HSE06 ΔSCF on r2SCAN geometries predicts that a Zn atom (with a share of the trapped electrons; neighbours O at 1.96, 2.00 and 2.18 Å; nearest metal Zn at 2.55 Å; 4.4 Å from the defect) at an O vacancy holding one H (charge -1; as H on metal; the missing O was bonded to 1 In, 2 Ga and 1 Zn; nearest metals Ga at 1.8 Å, Ga at 2.1 Å, In at 2.3 Å, Zn at 2.4 Å and In at 3.7 Å) in a-InGaZnO4 (remark: not checked against measurements; a learned potential made the glass; metals trap two of the electrons, and in HSE06 such forms are almost never as stable as charge +1; without the cell's charged background, about 0.2 eV higher per unit of positive charge) has a core-level Zn 2p binding-energy shift (relative to its element's mean in the defect-free film) of -0.06 eV.